Simulation summary

Compound	Functional	Remark	Binding energy (positive if they attract) (between neutral defects) [eV]
Zr on W's site beside O on Se's site in free-standing monolayer 2H-WSe2	r2SCAN+rVV10	not checked against measurements	0.49
Cr_W–V_S complex in free-standing monolayer 2H-WS2	rev-vdW-DF2	its spin or shape changed in this method; not checked against measurements	0.04